Computed values

compound  case  functional  remark  result
CuPd(110) on TaC(110) (rock salt structure)  -  r²SCAN+rVV10  -  work of separation W$_{sep}$ 3.98 J/m²; adhesion work (no more than twice the surface energy of the metal) 3.90 J/m²; equilibrium wetting angle θ$_{eq}$ 0 degrees; interface spacing 1.94 Å
film of Mg(0001) on Co2Si-type Ni$_2$Si(101)  -  r²SCAN+rVV10  this method failed its lab check  work of separation W$_{sep}$ 2.48 J/m²; adhesion work (no more than twice the surface energy of the metal) 1.33 J/m²; equilibrium wetting angle θ$_{eq}$ 0 degrees
SiO$_2$(001) (I-42d) deposited on ZnAl$_2$Se$_4$(100)  -  r²SCAN+rVV10 with HSE06 band edges  -  valence band lineup (film measured from the substrate) -2.67 eV; conduction band lineup (film measured from the substrate) 1.93 eV
TaS$_2$(0001) on top of Ta$_4$N$_5$(100)  -  r²SCAN+rVV10  -  work of separation W$_{sep}$ 1.59 J/m²; shortest interfacial contact distance 2.44 Å; contact potential difference V$_{CPD}$ 2.60 eV
CdS0.8125Se0.1875/Hg0.25Mg0.75S0.9375Te0.0625 on InP(001)  -  HSE06 + spin-orbit coupling  -  conduction band lineup (second layer measured from the first layer) 0.484 eV; valence band lineup (first layer measured from the second layer) 0.039 eV; computed E$_g$(first layer) 1.905 eV; computed E$_g$(second layer) 2.428 eV
Fm-3m Pb(111) on R-3m YOF(0001)  -  r²SCAN+rVV10  -  shortest interfacial contact distance 3.04 Å; interfacial dipole shift 0.24 eV
interface of AlGaAs (Al content 43.75%) with Zn$_{0.8125}$Cd$_{0.125}$Mg$_{0.0625}$S$_{0.125}$Se$_{0.875}$ grown on Ge(110)  -  HSE06 + spin-orbit coupling  -  valence band lineup (first layer measured from the second layer) 0.824 eV; computed E$_g$(first layer) 1.923 eV; computed E$_g$(second layer) 2.280 eV
Sn substituting for Si at the interface between GaP and the Si(001) substrate  areal density 1.69 × 10¹⁴ cm⁻²  hybrid DFT (HSE06)  -  energy with respect to the main interfacial site when replacing Si in the silicon interior 0.08 eV; substitutional impurity energy in the third atomic plane of silicon, referenced to the principal interface site 0.06 eV; energy change on moving the impurity from the main interface site to a substitutional site in the first silicon atomic layer 0.00 eV
crystalline V3HfN4 on amorphous HfO2 with 4.5 O/nm² between them  -  r²SCAN with HSE06 band edges  a learned potential made the glass; doubtful  barrier height Φ$_{Bp}$ 3.025 eV
Pd$_2$Ge(11-21) on top of ScAl$_3$(111)  -  r²SCAN+rVV10  -  work of separation W$_{sep}$ 2.80 J/m²; shortest interfacial contact distance 2.43 Å; contact potential difference V$_{CPD}$ 0.54 eV
In_(Ge,Si) at the C49-TiSi$_2$(010)/Si$_{0.5}$Ge$_{0.5}$(001) interface  areal density 0.81 × 10¹⁴ cm⁻²  DFT (r2SCAN)  a nearly equal site gives another shift; the Fermi level reaches a band edge; an idealized interface; this method failed its lab check  n-type SBH modulation by the interfacial dopant, relative to the undoped contact 0.12 eV
Y$_5$Ge$_3$ on GaSb(100)  -  DFT (r2SCAN)  -  interfacial energy γ -0.35 J/m²